Compound; Space group; Method; Bulk modulus B [GPa]
triclinic BaGeO3; #2; DFT-r2SCAN; 58
orthorhombic IrS3Sc; #62; DFT-r2SCAN; 113